monoclinic Li2AlCoO4 in P2/m was studied in N12, where its hole mass (harmonic mean over directions) equals 3.666 m_e, its shear modulus (Hill average) equals 108.4 GPa, its Young's modulus (Hill average) equals 265.6 GPa, its Poisson's ratio (Hill average) equals 0.225 and its longitudinal speed of sound in a polycrystal equals 8.384 km/s.

monoclinic Ag2In2Zr2TeSe5 in Pm was studied in DFT-r2SCAN, where its hole mass (harmonic mean over directions) equals 0.451 m_e, its highest zone-centre vibration of the computed cell equals 221.9 cm⁻¹ and its energy of mixing from AgInZrTe3 and AgInZrSe3 in the P21/m structure equals 21.67 meV/atom.